RbNaPuBr6 (P-31c, trigonal)
functional: r²SCAN+rVV10
unsigned on-site spin magnetic moment (Pu, w/ SOC): 3.81 Bohr magnetons
total spin magnetization with SOC: 3.86 μB per formula unit

Mn3AuN (Pm-3m, cubic)
functional: r2SCAN meta-GGA
unsigned on-site spin magnetic moment (Mn, w/ SOC): 3.31 Bohr magnetons
total spin magnetization with SOC: 11.07 μB per formula unit

Na3PaHf2Se6 (C2/m)
functional: r2SCAN meta-GGA
unsigned on-site spin magnetic moment (Pa, w/ SOC): 0.96 Bohr magnetons

Yb2NiIrO6 (C2/m, monoclinic)
functional: r²SCAN+U
unsigned on-site spin magnetic moment (Yb, w/ SOC): 0.67 Bohr magnetons
unsigned on-site spin magnetic moment (Ni, w/ SOC): 1.64 Bohr magnetons
unsigned on-site spin magnetic moment (Ir, w/ SOC): 0.47 Bohr magnetons
total spin magnetization with SOC: 0.57 μB per formula unit

U3Fe2Si7 (Cmmm, orthorhombic)
functional: r2SCAN meta-GGA
unsigned on-site spin magnetic moment (Fe, w/ SOC): 0.01 Bohr magnetons

Ti2FeIr2AgAl2 (P-4m2, tetragonal)
functional: r2SCAN meta-GGA
unsigned on-site spin magnetic moment (Fe, w/ SOC): 2.09 Bohr magnetons

KNiOs2O8 (C2/m, monoclinic)
functional: r²SCAN+U
unsigned on-site spin magnetic moment (Ni, w/ SOC): 1.56 Bohr magnetons
unsigned on-site spin magnetic moment (Os, w/ SOC): 0.42 Bohr magnetons

FePtPaO6 (P-31c)
functional: r²SCAN+U
unsigned on-site spin magnetic moment (Fe, w/ SOC): 4.02 Bohr magnetons